When perovskite SrZrO3 with 4 Hf for Zr in 8 formula units (one quasi-random cell, stress-free, space group P-1, pseudocubic axes a ≤ b ≤ c) is calculated with PBEsol (remark: the same calculation in r2SCAN+rVV10 missed its lab check), the soft phonon frequency for polarization along a is 128 cm⁻¹, the soft-mode frequency along the b axis is 195 cm⁻¹, the polar soft-mode frequency ωSM along c is 139 cm⁻¹, the soft-mode fraction of the ionic dielectric constant along a is 0.10, the b-axis soft-mode contribution normalized to the b-axis ionic dielectric constant is 0.13 and the Δε_soft/ε_ion along c is 0.12.

When an anatase-based superlattice with TiO2 and SnO2 layers parallel to the (001) plane (cation planes per layer: 2 and 1 alternating, stress: 0, space group: I41/amd, axes: ideal anatase cell, a ≤ b) is calculated with LDA (remark: the same calculation in r2SCAN+rVV10 missed its lab check), the soft phonon frequency for polarization along a is 130 cm⁻¹, the soft-mode frequency along the b axis is 130 cm⁻¹, the polar soft-mode frequency ωSM along c is 406 cm⁻¹, the soft-mode fraction of the ionic dielectric constant along a is 0.42, the b-axis soft-mode contribution normalized to the b-axis ionic dielectric constant is 0.42 and the Δε_soft/ε_ion along c is 0.79.

When an anatase-based superlattice with TiO2 and GeO2 layers parallel to the (100) plane (3 and 1 cation planes in turn, stress-free, space group Pmma, the ideal anatase cell's axes) is calculated with PBEsol (remark: the same calculation in r2SCAN+rVV10 missed its lab check), the soft phonon frequency for polarization along a is 256 cm⁻¹, the soft-mode frequency along the b axis is 253 cm⁻¹, the polar soft-mode frequency ωSM along c is 345 cm⁻¹, the soft-mode fraction of the ionic dielectric constant along a is 0.59, the b-axis soft-mode contribution normalized to the b-axis ionic dielectric constant is 0.49 and the Δε_soft/ε_ion along c is 0.53.

We ran LDA on Y/V co-substituted rutile TiO2 (1 Y and 1 V per 16 f.u., each replacing one Ti) (minimum-energy configuration among those examined, no residual stress, sp. gr. P1, rutile parent-cell axes (a ≤ b)) (remark: the same calculation in r2SCAN+rVV10 missed its lab check; the rutile cell can't hold a distortion that may lower it; the cell is polar, so this may be a frozen ferroelectric's response; undoped rutile TiO2 comes out much too soft) and found that its soft phonon frequency for polarization along a is 59 cm⁻¹, its soft-mode frequency along the b axis is 59 cm⁻¹, its polar soft-mode frequency ωSM along c is 74 cm⁻¹, its soft-mode fraction of the ionic dielectric constant along a is 0.29, its b-axis soft-mode contribution normalized to the b-axis ionic dielectric constant is 0.26 and its Δε_soft/ε_ion along c is 0.23.

We ran LDA on bismuth- and potassium-codoped perovskite CaTiO3, 1 Bi and 1 K for Ca per 8 formula units (most stable configuration found, stress-free, Pm symmetry, pseudocubic setting (a ≤ b ≤ c)) (remark: the same calculation in r2SCAN+rVV10 missed its lab check; the perovskite cell's tilts and polarity may come from its cation order; functionals give different space groups; the cell is polar, so this may be a frozen ferroelectric's response) and found that its soft phonon frequency for polarization along a is 45 cm⁻¹, its soft-mode frequency along the b axis is 59 cm⁻¹, its polar soft-mode frequency ωSM along c is 59 cm⁻¹, its soft-mode fraction of the ionic dielectric constant along a is 0.31, its b-axis soft-mode contribution normalized to the b-axis ionic dielectric constant is 0.70 and its Δε_soft/ε_ion along c is 0.11.

We ran LDA on perovskite SrZrO3 with 1 Mg for Zr and 2 Ta for Zr in 8 formula units (lowest arrangement found, stress-free, space group P-1, pseudocubic axes a ≤ b ≤ c) (remark: the same calculation in r2SCAN+rVV10 missed its lab check) and found that its soft phonon frequency for polarization along a is 89 cm⁻¹, its soft-mode frequency along the b axis is 79 cm⁻¹, its polar soft-mode frequency ωSM along c is 142 cm⁻¹, its soft-mode fraction of the ionic dielectric constant along a is 0.11, its b-axis soft-mode contribution normalized to the b-axis ionic dielectric constant is 0.10 and its Δε_soft/ε_ion along c is 0.16.

We ran r²SCAN+rVV10 on Mg/Sb co-substituted rutile TiO2 (4 Mg and 8 Sb per 12 f.u., each replacing one Ti) (lowest-energy config. found, stress = 0, SG P42/mnm, ideal rutile axes a ≤ b) (remark: this method missed its lab check; undoped rutile TiO2 comes out much too soft) and found that its soft phonon frequency for polarization along a is 272 cm⁻¹, its soft-mode frequency along the b axis is 272 cm⁻¹, its polar soft-mode frequency ωSM along c is 492 cm⁻¹, its soft-mode fraction of the ionic dielectric constant along a is 0.18, its b-axis soft-mode contribution normalized to the b-axis ionic dielectric constant is 0.18 and its Δε_soft/ε_ion along c is 0.94.

We ran r²SCAN+rVV10 on perovskite BaZrO3 with 1 Al substituting for Zr and 1 H interstitial per 8 formula units (most stable configuration found, stress-free, Pm symmetry, pseudocubic setting (a ≤ b ≤ c)) (remark: this method missed its lab check; functionals disagree on whether it's polar; its symmetry isn't settled) and found that its soft phonon frequency for polarization along a is 120 cm⁻¹, its soft-mode frequency along the b axis is 122 cm⁻¹, its polar soft-mode frequency ωSM along c is 115 cm⁻¹, its soft-mode fraction of the ionic dielectric constant along a is 0.26, its b-axis soft-mode contribution normalized to the b-axis ionic dielectric constant is 0.19 and its Δε_soft/ε_ion along c is 0.20.

When RP Ba4Ti3O10 ((001)-oriented film under -2% biaxial strain, space group Fmm2 (No. 42), ideal RP cell setting with a ≤ b) is calculated with r²SCAN+rVV10 (remark: this method missed its lab check; functionals disagree on whether it's polar; the soft mode is very sensitive to the pseudopotentials; the cell is polar, so this may be a frozen ferroelectric's response; r2SCAN+rVV10 missed a lab check of how strain shifts anatase's soft mode), the soft phonon frequency for polarization along a is 80 cm⁻¹, the soft-mode frequency along the b axis is 80 cm⁻¹, the polar soft-mode frequency ωSM along c is 113 cm⁻¹, the soft-mode fraction of the ionic dielectric constant along a is 0.53, the b-axis soft-mode contribution normalized to the b-axis ionic dielectric constant is 0.53 and the Δε_soft/ε_ion along c is 0.33.

When rock-salt MgO:Zr with 1 Zr_Mg and 1 Mg vacancy in 16 formula units (lowest-energy config. found, stress = 0, SG I4/mmm, pseudocubic a ≤ b ≤ c) is calculated with r²SCAN+rVV10 (remark: this method missed its lab check), the soft phonon frequency for polarization along a is 268 cm⁻¹, the soft-mode frequency along the b axis is 268 cm⁻¹, the polar soft-mode frequency ωSM along c is 287 cm⁻¹, the soft-mode fraction of the ionic dielectric constant along a is 0.13, the b-axis soft-mode contribution normalized to the b-axis ionic dielectric constant is 0.13 and the Δε_soft/ε_ion along c is 0.43.

When a CaTiO3-based perovskite alloy with 2 Na on the Ca sublattice and 2 Nb on the Ti sublattice per 8 formula units (single quasirandom supercell with P1 symmetry at zero stress, pseudocubic axes a, b, c from shortest to longest) is calculated with r²SCAN+rVV10 (remark: this method missed its lab check; the perovskite cell's tilts and polarity may come from its cation order; the cell is polar, so this may be a frozen ferroelectric's response; its force constants are noisier than usual), the soft phonon frequency for polarization along a is 65 cm⁻¹, the soft-mode frequency along the b axis is 87 cm⁻¹, the polar soft-mode frequency ωSM along c is 94 cm⁻¹, the soft-mode fraction of the ionic dielectric constant along a is 0.55, the b-axis soft-mode contribution normalized to the b-axis ionic dielectric constant is 0.35 and the Δε_soft/ε_ion along c is 0.19.

We ran r²SCAN+rVV10 on a (110) superlattice of perovskite SrTiO3 and SrZrO3 (3 and 1 cation planes in turn, stress-free, space group P21, pseudocubic axes a ≤ b) (remark: this method missed its lab check; the cell is polar, so this may be a frozen ferroelectric's response; omits the quantum motion that keeps real SrTiO3 non-polar) and found that its soft phonon frequency for polarization along a is 129 cm⁻¹, its soft-mode frequency along the b axis is 129 cm⁻¹, its polar soft-mode frequency ωSM along c is 140 cm⁻¹, its soft-mode fraction of the ionic dielectric constant along a is 0.34, its b-axis soft-mode contribution normalized to the b-axis ionic dielectric constant is 0.17 and its Δε_soft/ε_ion along c is 0.21.